Calculated properties

DFT-HSE06 run on KN₃ (space group No. 166) finished: calculated band gap = 5.46 eV